formula, space group, system, functional, remark, result
CoYGe₂, Cmcm, "J ⟂ [001] within the (010) surface plane, single crystal, Fuchs-Sondheimer-type diffuse surfaces with p = 0", r²SCAN + a Boltzmann size-effect model, not checked against measurements; its bulk resistivity comes from a calculation that missed its lab check, square-wire resistivity at 295 K (5 nm wide) 39.0 μΩ cm; square-wire resistivity at 295 K (10 nm wide) 27.5 μΩ cm; square-wire resistivity at 295 K (20 nm wide) 22.0 μΩ cm
InAu₂Lu₂, P4/mbm, "Fuchs–Sondheimer p = 0, no grain-boundary scattering, averaged over orientations", RPBE + a Boltzmann size-effect model, not checked against measurements; its bulk resistivity comes from a calculation that missed its lab check; the phonons aren't converged; the lattice has imaginary phonons at 295 K in one or more functionals, square-wire resistivity at 295 K (5 nm wide) 85.2 μΩ cm; square-wire resistivity at 295 K (10 nm wide) 64.4 μΩ cm; square-wire resistivity at 295 K (20 nm wide) 54.1 μΩ cm; square-wire resistivity at 295 K (50 nm wide) 48.2 μΩ cm
monoclinic CoGe, -, "J ⟂ [001] within the (010) surface plane, single crystal, Fuchs-Sondheimer-type diffuse surfaces with p = 0", r²SCAN + a Boltzmann size-effect model, not checked against measurements; its bulk resistivity comes from a calculation that missed its lab check, square-wire resistivity at 295 K (5 nm wide) 143 μΩ cm; square-wire resistivity at 295 K (10 nm wide) 95.0 μΩ cm; square-wire resistivity at 295 K (20 nm wide) 71.1 μΩ cm
Nb₅B₆, Cmmm, "(100) surface on top, current in-plane and orthogonal to [001], single-crystal, purely diffuse surfaces, a the shorter of the a and b axes", r²SCAN + a Boltzmann size-effect model, not checked against measurements; its bulk resistivity comes from a calculation that missed its lab check, square-wire resistivity at 295 K (5 nm wide) 33.1 μΩ cm; square-wire resistivity at 295 K (10 nm wide) 22.6 μΩ cm; square-wire resistivity at 295 K (20 nm wide) 17.3 μΩ cm
Lu2Ni2Al, Immm, "averaged over orientations, single crystal with fully diffuse surfaces", PBEsol + a Boltzmann size-effect model, not checked against measurements; its bulk resistivity comes from a calculation that missed its lab check, square-wire resistivity at 295 K (5 nm wide) 59.2 μΩ cm; square-wire resistivity at 295 K (10 nm wide) 42.4 μΩ cm; square-wire resistivity at 295 K (20 nm wide) 34.0 μΩ cm; square-wire resistivity at 295 K (50 nm wide) 29.2 μΩ cm
InNi₂Lu₂, Cmmm, "(001) surface on top, current in-plane and orthogonal to [100], single-crystal, purely diffuse surfaces, a the shorter of the a and b axes", r²SCAN + a Boltzmann size-effect model, not checked against measurements; its bulk resistivity comes from a calculation that missed its lab check, square-wire resistivity at 295 K (5 nm wide) 75.6 μΩ cm; square-wire resistivity at 295 K (10 nm wide) 55.7 μΩ cm; square-wire resistivity at 295 K (20 nm wide) 45.0 μΩ cm
Nb₃B₄, Immm, "Fuchs–Sondheimer p = 0, no grain-boundary scattering, averaged over orientations", r²SCAN + SOC + a Boltzmann size-effect model, not checked against measurements; its bulk resistivity comes from a calculation that missed its lab check, square-wire resistivity at 295 K (5 nm wide) 31.0 μΩ cm; square-wire resistivity at 295 K (10 nm wide) 20.4 μΩ cm; square-wire resistivity at 295 K (20 nm wide) 15.0 μΩ cm; square-wire resistivity at 295 K (50 nm wide) 11.9 μΩ cm
Cu₂Lu, Imma, "Fuchs–Sondheimer p = 0, no grain-boundary scattering, averaged over orientations", r²SCAN + SOC + a Boltzmann size-effect model, not checked against measurements; its bulk resistivity comes from a calculation that missed its lab check, square-wire resistivity at 295 K (5 nm wide) 49.4 μΩ cm; square-wire resistivity at 295 K (10 nm wide) 35.1 μΩ cm; square-wire resistivity at 295 K (20 nm wide) 28.0 μΩ cm; square-wire resistivity at 295 K (50 nm wide) 23.8 μΩ cm